First-principles data

GGA-PBEsol predicts that orthorhombic NiSi (Pnma) (isostructural with MnP, axes chosen so that b < a < c, pulled parallel to [010], only the axial stress nonzero) (remark: the same calculation in r2SCAN missed its lab check; not well converged with the k-mesh, so an early peak may not be real) has a theoretical tensile strength, taken at the first true-stress peak of 12.5 GPa.
r2SCAN+rVV10 predicts that cluster of 5 Rh atoms on Ir(111) (unreacted with the surface) (remark: this method missed its lab check; its magnetic state differs between methods) has an energy of the heaped or upright form less the flat-lying form of 1.08 eV.
HISS predicts that a Si-on-Zr substitution in monoclinic ZrO₂ (P2₁/c) (total spin moment of 0 μB in the 0 charge state and 1 μB in the -1 charge state, with a metastable structure in the -1 charge state) (remark: such values missed their lab check) has a vertical optical transition energy for electron ionization at q = -1 of 1.20 eV.
HISS + one-dimensional multiphonon theory with HSE06 coupling predicts that a missing In atom neighboring a missing O atom in monoclinic InGaZnO₄ (P2/m) (cation-ordered, In site with 6 O neighbours (mean 2.19 Å) and O site with 3 In + 1 Zn neighbours (mean 2.12 Å), moment 1 μB in charge state 0 and 0 μB in charge state -1) (remark: such values missed their lab check badly, and real capture can be far faster) has a direct non-radiative multiphonon capture cross-section for electrons at 300 K, defect initially in charge state 0 of 6.1e-18 cm².
B2GP-PLYP-D3(BJ)//ωB97X-D3(BJ) gives gaseous CoH2F (name: fluorodihydridocobalt) (remark: not checked against measurements; a structure keeps a stray imaginary mode; not a one-electron transition, so may not be a spectrum's first strong band) a vertical electron detachment energy of the anion of 3.28 eV.
RPBE at r2SCAN's lattice gives a C-on-O substitution neighboring a Ti-on-Ga substitution in monoclinic Ga₂O₃ (charge +1, at a 3-fold site of O and a 6-fold site of Ga, Cs symmetry) a C–O bond length at the defect of 1.549 angstrom.
transition-state theory on ωB97M-V//r2SCAN+rVV10 gives acetic acid adsorbed on amorphous HfO₂ surface with an OH density of 6.7 nm⁻² (1.19 nm² of surface per supercell) (remark: not checked against measurements; one patch of a glass that a learned potential made) a molecular desorption activation energy from the local Arrhenius slope at 250 °C of 1.24 eV, a log10 of the rate coefficient for molecular desorption in s⁻¹ at 150 °C of 2.7, a log10 of the rate coefficient for molecular desorption in s⁻¹ at 250 °C of 5.6, a log10 of the rate coefficient for molecular desorption in s⁻¹ at 350 °C of 7.5 and a log10 of the rate coefficient for molecular desorption in s⁻¹ at 450 °C of 8.8.
HSE06 hybrid DFT predicts that Al₀.₈₃Sc₀.₁₇N (wurtzite), Gd content 12.5% of cation sites (unstressed, disorder represented by a single Al₃₄Sc₈Gd₆N₄₈ quasirandom cell) has a low-frequency dielectric constant for E ⊥ c, clamped cell of 9.59 and a static dielectric constant along c at fixed strain of 12.77.
rev-vdW-DF2 gives the loss of SiCl from cyclo[CH(SiCl)CHCHCHCH](a) to give Cp(a) + SiCl(a) on tetragonal-phase MoSi₂ (Si-terminated (112) surface) a Si–C distance in the transition state, breaking bond of 2.31 angstrom, a ν‡ (magnitude of the imaginary frequency, fixed slab) of 222 1/cm, a net Bader charge of the adsorbate at the transition state of -1.57 e and a ZPE difference between transition state and initial state of -0.07 eV.
rev-vdW-DF2//r2SCAN+rVV10 predicts that the reaction C3H9OSi* + H2 → C3H10OSi + H* at a full inhibitor layer of (dimethylamino)trimethylsilane (bound by SiMe3(NMe2) + H* → SiC3H9* + C2H7N; 3.4 per nm²) on amorphous TiO₂ surface with an OH density of 4.1 nm⁻² (1.46 nm² of surface per supercell) (remark: r2SCAN+rVV10 missed its lab check on layers' densities and losses; one patch of a glass that a learned potential made) has a barrier height measured from the adsorbed state of 1.76 eV, a ΔE‡ relative to the separated reactants of 1.67 eV, a reaction energy to the adsorbed products, relative to the separated reactants of 1.63 eV, an overall reaction energy, separated reactants to separated products of 2.12 eV and a byproduct desorption energy, E_des of 0.49 eV.
HSE06 on r2SCAN geometries gives an O atom (bonded to 1 In and 3 Zn at 1.93 to 2.43 Å) in amorphous In-Ga-Zn oxide (In:Ga:Zn = 5:1:6) (defect-free, quenched sample 2) (remark: such values missed their lab check; a learned potential made the glass) a ¹⁷O QCC (C_Q) of -2.64 MHz.
scalar-relativistic LDA predicts that the Be–F pair (neutral atoms, isolated) (lowest potential curve found, separated-atom asymptote set to zero) (remark: not checked against measurements) has a potential energy of interaction with the atoms 0.6 Å apart of 66.96 eV, a potential energy of interaction with the atoms 0.7 Å apart of 33.94 eV, a potential energy of interaction with the atoms 0.8 Å apart of 14.73 eV, a potential energy of interaction with the atoms 0.9 Å apart of 3.933 eV, a potential energy of interaction with the atoms 1 Å apart of -1.967 eV and a potential energy of interaction with the atoms 1.1 Å apart of -5.049 eV.
rev-vdW-DF2 gives the elementary step MoO(NH₃)Cl* → MoO(NH₂)Cl* + H* on β-Mo₂N(001) (Mo/N termination) (remark: this method puts whole depositions too far uphill) a ΔE_rxn (species adsorbed separately) of -0.46 eV.
ωB97X-D3(BJ) predicts that the TiF₄ + BCl₃ → TiClF₃ + BCl₂F TS (ligand exchange, gas phase) (on the S = 0 spin surface) has a magnitude of the imaginary vibrational frequency of 196 1/cm and a net charge of the first reactant fragment from Hirshfeld population analysis of -0.01 e.
optB88-vdW//r2SCAN+rVV10 gives the reaction OctPO3H2 → C8H18O3P* + H* (by C-H scission; OctPO3H2 = octylphosphonic acid) on bare Ru(0001) (1.57 nm² cell) (remark: not checked against measurements) a reaction energy with the products still adsorbed and the surface annealed, referenced to the separated reactants of -2.22 eV.
PBE0-D3(BJ)/SMD//B3LYP-D4 gives the wet-etch step in which aqueous OH⁻ cleaves the Ge-H bond of the Ge cluster model GeH(GeH₃)₂-H (direct reaction in 1 M etchant without forming an adduct, 3 extra explicit solvent waters) (remark: this method missed its lab check) a relative Gibbs energy of the pre-reactive complex (25 °C, separated reactants as zero) of 33.3 kJ/mol, a Gibbs free energy of the intermediate (bond cleaved, new group on the central atom) relative to the separated reactants at 25 °C of 112.1 kJ/mol, a free energy of the hydrogen-transfer transition state TS2 with respect to the isolated reactants at 25 °C of 114.8 kJ/mol and a Gibbs free energy of the product complex relative to the separated reactants at 25 °C of 24.9 kJ/mol.
r2SCAN+rVV10 predicts that W_4 cluster supported on a MoTe₂ monolayer (lowest-energy structure found, unreacted with the surface) (remark: this method missed its lab check; rests on an intact structure that is metastable against reacting with the surface) has an energy per atom relative to the bulk metal of 4.01 eV, an average binding energy per atom of the supported cluster, free-atom reference (positive = bound) of 4.35 eV and an energy to split into supported clusters of 2 and 2 atoms of 5.80 eV.
r2SCAN+rVV10 gives the removal of one surface atom as WF6(g) on initially clean W(110) after adsorption of 14.2 F atoms per nm² (periodic surface cell, 0.85 nm² in area) (remark: not checked against measurements; an upper bound) a removal energy of the most easily removed site found, with surface species providing any ligands of 6.75 eV.
scalar-relativistic CCSD(T) gives the isolated neutral Ne–Ne diatomic system (classical trajectories on the repulsive branch of the lowest potential curve found, at the stated c.m. energy) (remark: the same calculation in r2SCAN missed its lab check on noble gases' repulsion below 80 eV) a cross section for momentum transfer at an energy of 100 eV of 2.05 Å², a cross section for momentum transfer at an energy of 300 eV of 0.956 Å², a cross section for momentum transfer at an energy of 1000 eV of 0.412 Å² and a cross section for momentum transfer at an energy of 3000 eV of 0.158 Å².
r2SCAN+rVV10 gives a tetragonal P4mm BaTiO₃(001) ferroelectric capacitor with Ag(001) electrodes under short-circuit boundary conditions (17 cation planes thick, ending in BaO, fcc Ag strained to fit the film, abrupt single-domain model, at the interface that the polarization points away from) (remark: not checked against measurements) a N_contacts/A for O(film)–Ag(electrode) of 6.4 per nm², a shortest O(film)–Ag(electrode) distance of 2.35 angstrom, a mean contact distance d(O_film–Ag_electrode) of 2.35 angstrom, a N_contacts/A for Ba(film)–Ag(electrode) of 31.8 per nm², a shortest Ba(film)–Ag(electrode) distance of 3.10 angstrom and a mean contact distance d(Ba_film–Ag_electrode) of 3.64 angstrom.
RPBE on rescaled r2SCAN geometries gives S migration by the interstitial mechanism in TiN (Fm-3m) (at rest S takes a site of N and pushes that atom out) (remark: not checked against measurements; the small cell strains the interstitial, raising its energy; the small cell strains the saddle, raising its energy) a migration energy for three-dimensional diffusion excluding zero-point energy of 2.69 eV and an energy barrier to diffusion in 3D with zero-point vibrational energy from r2SCAN of 2.67 eV.
HSE06 (relaxed in HSE06) gives amorphous indium zinc oxide (In:Zn = 1:1 in atomic ratio) with interstitial hydrogen (E_F at the CBM, referenced to ½H₂) (remark: a learned potential made the glass; the activation energy is too high, to judge by measurements) an inter-sample standard deviation of the lowest formation energy plus the long-range migration barrier, charge state +1 of 0.09 eV.
r2SCAN+rVV10//rev-vdW-DF2 predicts that the reaction AlH(N(CH3)2)* → AlH* + N(CH3)2* on Mo(110) (remark: this method puts whole depositions too far uphill; a bond is so stretched that an adsorbate may be little more than its pieces) has a ΔE_rxn (species adsorbed separately) of 0.01 eV.
transition-state theory on rev-vdW-DF2//r2SCAN+rVV10 predicts that the reaction In(CH3)3(g) + H* → In(CH3)2* + CH4(g) (exchange with a surface group; the molecule's C atom bonds to the surface group's H atom, and the rest of the molecule stays on the surface) at a surface N adatom on 2×2-reconstructed AlN(0001) surface with N adatoms and H coverage (slab model with a 1.00 nm² lateral cell) (remark: not checked against measurements; a higher saddle may lie on the way) has a decadic logarithm of the rate per available site in 1/s, from the gas phase over the barrier, at 1 Torr and 1100 °C of -1.3, a decadic logarithm of the rate per available site in 1/s, from the gas phase over the barrier, at 1 Torr and 1350 °C of -0.9, a decadic logarithm of the rate per available site in 1/s, from the gas phase over the barrier, at 1 Torr and 1600 °C of -0.6, a log10 k (s⁻¹) for barrier crossing from the adsorbed state, 1100 °C of 7.8, a log10 k (s⁻¹) for barrier crossing from the adsorbed state, 1350 °C of 8.5 and a log10 k (s⁻¹) for barrier crossing from the adsorbed state, 1600 °C of 9.1.
LAK on r2SCAN geometries predicts that an In atom (bonded to 5 O and 1 H; to 6 O without the defect; 2.03 Å from the defect) at an O vacancy holding one H (charge +1; as H on metal; the missing O was bonded to 1 In and 2 Ga; nearest metals Ga at 1.7 Å, In at 2.0 Å, Ga at 2.8 Å, Ga at 2.9 Å and Ga at 3.3 Å) in amorphous In-Ga-Zn oxide (In:Ga:Zn = 2:3:1) (remark: such values missed their lab check, which had only other elements; a learned potential made the glass) has a QCC C_Q for In-115 of 299 MHz.
rev-vdW-DF2 gives Al(CH₃)₃ adsorbed on the CH₃-precovered Al-terminated θ-CuAl₂(001) surface (4.1 CH₃/nm²) (slab area 1.46 × 10⁻¹⁴ cm² per cell) (remark: the surface itself rearranges) a q_ads (Bader) of -0.20 e, a ΔWF on adsorption of -0.09 eV and a highest harmonic vibrational frequency of the adsorbate of 3036 1/cm.
r2SCAN meta-GGA gives interstitial H at the coincidence interface of Si-terminated CoSi2(111) with Ta-terminated WC-type TaN(0001) (most stable interstitial site, one solute atom per 0.86 nm², matched at 7:12 surface cells, rotated by 10.9°, TaN strained by -2.2% and -2.2%) (remark: not checked against measurements; an idealized interface, with no sites tried inside the TaN) a solute segregation energy from a bulk interstitial position in CoSi₂ (negative for binding) of -1.26 eV.
r2SCAN+rVV10 on r2SCAN geometries gives an additional sodium atom in the amorphous InGaZnO₄ matrix (charge state +1, averaged over cells) (remark: not checked against measurements; a learned potential made the glass) an energy barrier to migrate 10 Å from the most stable site of 2.01 eV.
r2SCAN ΔSCF on HSE06 geometries predicts that a Si atom (bonded to 4 O at 1.59 to 1.61 Å; 6.1 Å into the amorphous SiO2 from the interface) in a stack of SiO₂ film on the Si(001) substrate in model 3 (remark: atoms' shifts narrowly missed their lab check; one small model of the interface; the frozen core made Si's shifts 12% too large in test molecules; includes this model's interface dipole) has a Si 2p XPS peak shift towards higher binding energy from the average position inside the elemental silicon of 4.16 eV.
HSE06-D3(BJ)//r2SCAN+rVV10 predicts that the reaction [C6H4N3]* + MoO2Cl2 → Cl* + [C6H4N3]MoO2Cl at a full inhibitor layer of benzotriazole (bound by benzotriazole + OH* → C6H4N3* + H2O; 2.1 per nm²) on amorphous SiO2 with 4.1 OH per nm² (1.45 nm² cell) (remark: not checked against measurements; an unconfirmed saddle; one patch of a glass that a learned potential made; the slab has a lower form) has a ΔE‡ relative to the separated reactants of 0.20 eV and a barrier height measured from the adsorbed state of 1.40 eV.
r2SCAN with spin–orbit coupling gives YPtAs (P63/mmc) (r2SCAN structure) a specific Sharvin conductance, (0001) plane of 0.284 ×10¹⁵ S/m², a specific Sharvin conductance, (101̄0) plane of 0.195 ×10¹⁵ S/m², a specific Sharvin conductance, (112̄0) plane of 0.188 ×10¹⁵ S/m² and a specific Sharvin conductance, (101̄1) plane of 0.206 ×10¹⁵ S/m².
optB88-vdW//rev-vdW-DF2 gives the step in which adsorbed IrF₆ and adsorbed AlCl₂ react to give adsorbed IrF₅ and adsorbed AlCl₂F on Al/Ir-terminated IrAl(110) (remark: this method puts whole depositions too far uphill; the surface itself rearranges) a ΔE_rxn (species adsorbed separately) of -2.76 eV.